Calculated properties

When Ni2B2ClF9 in P1 (close pair) is calculated with r2SCAN+rVV10 (remark: not the ground state), the net spin moment of the cell is 8 μB, the largest spin moment on one atom is 1.774 μB and the interaction energy of the pair (negative for attraction) is 0.780 eV. When hexagonal GST147 in P-3m1 is calculated with PBE0, the calculated widest gap near the Fermi level is 0.936 eV and the calculated gap between filled and empty levels is 0.936 eV. Experimentally, GeSb4Te7 (amorphous) has an optical gap of 0.5 eV (film, optical transmission). When a Na_{Li} center in Li2MgIn in Fm-3m (substitution level 1/16) is calculated with r²SCAN, the density of states within about 0.4 eV of the Fermi level is 0.284 states/eV per atom. When a Cu_{Si} center in Hf5Si3 in P6_3/mcm (substitution level 1/12) is calculated with r2SCAN+rVV10 (remark: doubtful: it includes the strain energy of another functional's geometry), the substitution energy is 1.92 eV.